DFT results

Task: estimate the vdW-DF-C09 result for monoclinic CdGe<sub>2</sub>I<sub>6</sub> [C2/m].
Answer: enthalpy of formation -1.1 eV per atom

Task: estimate the rSCAN result for rhombohedral Ti<sub>2</sub>Se<sub>3</sub> [R-3c].
Answer: density of states within about 0.2 eV of the Fermi energy 0.628 states/eV per atom

Q: What does MACE-MPA-0 (machine-learned potential) give for cubic Ag<sub>3</sub>SbO<sub>4</sub> [P-43n]?
A: The enthalpy of formation is -0.7 eV per atom.

Q: What does SevenNet-l3i5 (machine-learned potential) give for rhombohedral Mo<sub>3</sub>W<sub>3</sub>Pt<sub>2</sub> [R32]?
A: The bulk modulus is 266 GPa.

Task: estimate the HISS result for monoclinic Ca<sub>3</sub>NbO<sub>4</sub> [P2/c].
Answer: volume per atom 13 Å³ per atom

Task: estimate the HSE06 result for orthorhombic TaNiGe [Pnma].
Answer: density of states within about 0.4 eV of the Fermi energy 0.356 states/eV per atom

Q: What does PBEsol give for SrAuGe3 [I4mm] (on the lattice of SrAuSn3)?
A: The density of states within about 0.2 eV of the Fermi energy is 0.419 states/eV per atom, the direction-averaged Drude plasma frequency is 4.749 eV, the ab-plane unscreened plasma frequency is 5.651 eV, the direction-averaged ρλ is 17.15 10⁻¹⁶ Ω m², the resistivity–mean free path product in the basal plane is 12.34 10⁻¹⁶ Ω m² and the ρλ along the c-axis is 78.16 10⁻¹⁶ Ω m².

Q: What does SevenNet-0 (machine-learned potential) give for cubic Hf<sub>2</sub>Ru<sub>6</sub>B [Fm-3m]?
A: The volume per atom is 15 Å³ per atom.

Q: What does r2SCAN give for cubic MgInGa<sub>4</sub>S<sub>8</sub> [F-43m] (-3% strain applied along the [111] axis)?
A: The minimum optical phonon frequency ω<sub>min</sub> at the Γ point (imaginary modes negative) is 67.82 1/cm.

Task: estimate the BLYP result for orthorhombic Ba<sub>2</sub>Au<sub>3</sub>Pb [Pmm2].
Answer: enthalpy of formation -0.8 eV per atom

Q: What does HSEsol give for orthorhombic NbVW<sub>2</sub> [Cmmm]?
A: The calculated E<sub>gap</sub> is 0.0 eV.

Task: estimate the HSE03 result for rhombohedral CsYSe<sub>2</sub> [R-3m] (with the lattice vectors of CsLaSe<sub>2</sub>).
Answer: calculated lowest direct band-gap energy E<sub>dir</sub> 3.191 eV

Task: estimate the PET-OMAD-S (machine-learned potential) result for orthorhombic LuPtSi [Pnma].
Answer: polycrystalline shear modulus in the Voigt-Reuss-Hill approximation 54.66 GPa, Hill-averaged Young's modulus 145.1 GPa, Poisson's ratio (Hill) 0.327, polycrystalline longitudinal sound velocity 4.109 km s⁻¹, v<sub>t</sub> (polycrystal) 2.081 km s⁻¹ and Debye temperature derived from elastic moduli 267.7 K

Q: What does PET-OMat-S+D3(BJ) (machine-learned potential) give for TePBr [P3m1] (remark: without LO-TO splitting)?
A: The ω<sub>max</sub>(Γ) is 326 1/cm.

Task: estimate the r2SCAN+D3(BJ)-ATM result for hexagonal BaAgCu [P-6m2].
Answer: volume per atom 27 Å³ per atom

Q: What does PBEsol give for orthorhombic Pb<sub>3</sub>CdSn<sub>2</sub>Se<sub>6</sub> [Amm2]?
A: The density of states within about 0.4 eV of the Fermi energy is 0.079 states/eV per atom.